Formula, Case, Theory, Bader partial charge on the reacting Ti atom in the transition-state structure [e], Bader partial charge on the reacting O atom in the transition-state structure [e], Bader partial charge on the reacting Mo atom in the transition-state structure [e], Bader partial charge on the reacting Cl atom in the transition-state structure [e]
"TiN (100), bare", "reaction [C2H5O]* + MoO2Cl2 → Cl* + [C2H5O]MoO2Cl at a full inhibitor layer of ethanol (bound by EtOH → C2H5O* + ½ H2; 6.7 per nm²), 1.78 nm² cell", r2SCAN+rVV10, 1.92, -1.13, 2.29, -0.64